Simulation summary

1. K$_2$NbCl$_2$Br$_4$ (space group C2/m): DFT (PBEsol) mean density of states in a window of roughly ±0.2 eV centred on E$_F$ 1.006 states/eV per atom
2. CoCu$_2$Al$_2$(110) slab (space group I4mm), slab thickness = 6.3 Å: hybrid DFT (HSE06) mean density of states in a window of roughly ±0.2 eV centred on E$_F$ 0.270 states/eV per atom, highest spin moment of any atom 1.879 Bohr magnetons
3. Pd5Al6 (space group C2/m), (110) surface, 11.0 Å film: hybrid DFT (HSE06) mean density of states in a window of roughly ±0.2 eV centred on E$_F$ 0.350 states/eV per atom
4. SrAuGa$_2$Sn(100) slab (space group Imm2), slab thickness = 8.7 Å: PBEsol+D3(BJ) (remark: doubtful) mean density of states in a window of roughly ±0.2 eV centred on E$_F$ 0.540 states/eV per atom
5. BaNiGa$_3$(100) slab (space group I4mm), slab thickness = 11.0 Å: hybrid DFT (HSE06) mean density of states in a window of roughly ±0.2 eV centred on E$_F$ 0.543 states/eV per atom
6. Ta$_4$Rh, (110)-cut slab, slab thickness ca. 10 Å, Miller indices {310} in the underlying cubic lattice, Nb substitution at the outermost Ta positions: hybrid DFT (HSE06) mean density of states in a window of roughly ±0.2 eV centred on E$_F$ 0.914 states/eV per atom
7. Mg$_5$HfAu$_6$(100) slab (space group C2/m), slab thickness = 20.9 Å: hybrid DFT (HSE06) mean density of states in a window of roughly ±0.2 eV centred on E$_F$ 0.322 states/eV per atom
8. Sr$_2$Pd$_2$Zn$_3$ (space group C2/m): DFT (PBEsol) mean density of states in a window of roughly ±0.2 eV centred on E$_F$ 0.430 states/eV per atom, Voigt–Reuss–Hill shear modulus 25.88 GPa, VRH Young's modulus 67.77 GPa, Poisson's ratio (Voigt–Reuss–Hill average) 0.309, isotropic aggregate V$_P$ 3.783 km/s, S-wave velocity of the polycrystalline material 1.988 km/s
9. Hf3Zn2In, (101) film, about 12 Å thick ({301} on the underlying tetragonal axes), with Cu for the outermost Zn: DFT (r2SCAN) mean density of states in a window of roughly ±0.2 eV centred on E$_F$ 0.917 states/eV per atom
10. Sr$_2$Cu$_3$Al$_6$, (10$\bar{1}$0)-cut slab, about 13 Å thick, orientation given in the ordered crystal's axes, with gold in place of the outermost copper: DFT-LDA mean density of states in a window of roughly ±0.2 eV centred on E$_F$ 0.416 states/eV per atom
11. double perovskite Sr$_2$CuWO$_6$(100) slab, slab thickness = 5.4 Å: DFT-LDA mean density of states in a window of roughly ±0.2 eV centred on E$_F$ 0.419 states/eV per atom, spin polarization near the Fermi level -72.01 %, highest spin moment of any atom 0.441 Bohr magnetons
12. BaSnCuSe$_3$, (001)-cut slab, with a thickness of about 9 Å, orientation given in the ordered crystal's own axes: DFT (r2SCAN) mean density of states in a window of roughly ±0.2 eV centred on E$_F$ 0.565 states/eV per atom
13. CoNi3 (space group R-3m), (10-10) surface, 4.9 Å film: DFT (PBEsol) mean density of states in a window of roughly ±0.2 eV centred on E$_F$ 1.492 states/eV per atom, spin polarization near the Fermi level -76.15 %, highest spin moment of any atom 1.887 Bohr magnetons
14. MnAl$_2$Ge, (001)-cut slab, about 8 Å thick, orientation given in the ordered crystal's axes, with thallium in place of the outermost aluminum: DFT (r2SCAN) mean density of states in a window of roughly ±0.2 eV centred on E$_F$ 0.481 states/eV per atom, spin polarization near the Fermi level -30.07 %, highest spin moment of any atom 3.286 Bohr magnetons
15. TiTa$_5$W$_6$(001) slab (space group Immm), slab thickness = 20.3 Å: TM mean density of states in a window of roughly ±0.2 eV centred on E$_F$ 0.975 states/eV per atom
16. La$_4$Y$_4$Sc(100) slab (space group I4/mmm), slab thickness = 10.6 Å: DFT (r2SCAN) mean density of states in a window of roughly ±0.2 eV centred on E$_F$ 1.772 states/eV per atom
17. Zr$_3$Fe (space group Cmcm): hybrid DFT (HSE06) mean density of states in a window of roughly ±0.2 eV centred on E$_F$ 0.908 states/eV per atom
18. YbIr (space group Pm-3m), (110) surface, 11.6 Å film: DFT (PBEsol) (remark: doubtful) mean density of states in a window of roughly ±0.2 eV centred on E$_F$ 4.205 states/eV per atom
19. Fe$_2$CoPt$_3$(010) slab (space group Cmmm), slab thickness = 5.7 Å: DFT (PBEsol) mean density of states in a window of roughly ±0.2 eV centred on E$_F$ 1.098 states/eV per atom, spin polarization near the Fermi level -50.48 %, highest spin moment of any atom 3.205 Bohr magnetons
20. MgAg$_5$Ga$_6$(010) slab (space group C2/m), slab thickness = 4.4 Å: DFT (r2SCAN) (remark: doubtful) mean density of states in a window of roughly ±0.2 eV centred on E$_F$ 0.491 states/eV per atom
21. TaNbVW(110) slab (space group F$\bar{4}$3m), slab thickness = 6.7 Å: hybrid DFT (HSE06) mean density of states in a window of roughly ±0.2 eV centred on E$_F$ 0.924 states/eV per atom
22. Au$_4$Ag$_3$Sn$_2$(100) slab (space group C2/m), slab thickness = 13.1 Å: SG4 mean density of states in a window of roughly ±0.2 eV centred on E$_F$ 0.320 states/eV per atom
23. TaNi(001) slab (space group P4/nmm), slab thickness = 11.5 Å: HISS+SOC mean density of states in a window of roughly ±0.2 eV centred on E$_F$ 0.480 states/eV per atom
24. MgYPt$_2$ (space group Fm$\bar{3}$m): mBEEF mean density of states in a window of roughly ±0.2 eV centred on E$_F$ 0.474 states/eV per atom, average Fermi velocity 7.957 10⁵ m/s